Calculated properties

Calculations on an O atom (bonded to 2 In and 1 Zn; 2.39 Å from the defect) at interstitial H (charge -1; as H on metal; nearest metals Zn at 1.5 Å, Ga at 2.5 Å, Ga at 2.7 Å, In at 2.9 Å and Ga at 3.0 Å) in amorphous InGaZnO4 (cooled at 3 K/ps) with LAK on r2SCAN geometries (remark: such values missed their lab check; a learned potential made the glass; usually not the lowest form at this charge; includes a lasting rearrangement of the glass) yield a quadrupole coupling C_Q of ¹⁷O of 5.76 MHz.